Simulation summary

Compound, Case, Method, Distance from Sc to As (the 4 nearest As) [Å], Stretching force constant between Sc and As (the 4 nearest As) [eV/Å²]
zinc-blende indium(III) arsenide, "scandium substitutional on indium, neutral", HSE06 hybrid DFT, 2.64, 5.4